Simulation summary

crystal	symmetry	system	theory	remark	result	expt.
MgZn2SbAs	C2/m	-	SevenNet-0 (machine-learned potential)	doubtful: the cell and its end members may not have kept one structure	ΔE_mix vs. P3̄m1 MgZn₂As₂ and P3̄m1 MgZn₂Sb₂ 16.50 meV per atom	-
CsYIn2I4Br2	P1	-	DFT (PBEsol)	-	enthalpy of formation -1.30 eV per atom	-
BaSrTe₂	R3̄m, No. 166	uniaxial strain ε = +3% along [112̄0]	r2SCAN meta-GGA	without LO-TO splitting	highest optical phonon frequency at Γ 130 cm^-1	-
CsRbPdCl₄	Pmmm, No. 47	-	DFT (PBEsol)	-	computed minimum direct energy gap 1.683 eV	-
IrWO₄	I4₁md, No. 109	-	SOGGA	doubtful	enthalpy of formation -1.33 eV per atom	-
wurtzite ZnSe	-	biaxially strained by -4.5% in the (101̄0) plane, cell otherwise fixed	HISS	-	computed minimum direct energy gap 3.296 eV	unstrained ZnSe (wurtzite, P63mc): band gap = 2.8 eV (300 K, direct)
Ga₃AlBi₃As	Pm, No. 6	lattice fixed to that of Ga₃AlSb₃As	DFT (PBEsol)	-	density of states N(E) averaged over approximately EF ± 0.2 eV 0.072 states/eV per atom	-
K₂PbSSe	P2₁/m, No. 11	-	PET-OMAD-S (machine-learned potential)	-	bulk modulus 15 GPa	-
Pb₂SeTe	Pmmn, No. 59	-	PET-OMAD-S (machine-learned potential)	-	enthalpy of formation -0.44 eV per atom	-
ScGa₂AlN₄	P3m1, No. 156	-	DFT (PBEsol)	-	harmonic mean of the directional hole effective masses 0.591 m_0; GH 74.09 GPa; VRH-averaged elastic modulus E 195.0 GPa; elastic stiffness coefficient c11 305.3 GPa; elastic stiffness coefficient c12 119.5 GPa	-
Lu₄CNO₂	I4/mmm, No. 139	-	r2SCAN meta-GGA	-	phonon-limited in-plane resistivity ρab at 300 K 17.69 μΩ-cm; c-axis ρe-ph at 300 K 17.79 μΩ-cm; dimensionless electron–phonon coupling λel-ph 0.309; electronic MFP λe (T = 300 K) 11.90 nm	-
W₂Al	I4/mcm, No. 140	-	DFT (PBEsol)	-	density of states N(E) averaged over approximately EF ± 0.4 eV 0.676 states/eV per atom; highest phonon frequency at q = 0 for the cell used in the calculation 553.1 cm^-1	-
InAl₆Sb₇	R3m, No. 160	-	DFT (PBEsol)	-	softest optical mode frequency at q = 0 (negative if unstable) 25.36 cm^-1	-
NaBiSTe	R3m	-	DFT (PBEsol)	-	total (electronic + ionic) dielectric constant 38.5	-
K₃In₂Br₅	I4/mmm, No. 139	-	CAM-B3LYP	-	elastic stiffness coefficient c44 4.66 GPa; isotropic Poisson ratio (VRH) 0.296; vL (polycrystal) 2.745 km s⁻¹; vt (polycrystal) 1.477 km s⁻¹; θD from the mean sound velocity 146.1 K	-
scheelite-type ScVO₄	I4₁/a, No. 88	biaxially strained by +1.5% in the (001) plane	WC	-	E_strain 4.728 meV per atom; half-trace of the in-plane stress tensor (compression negative) 4.778 GPa	-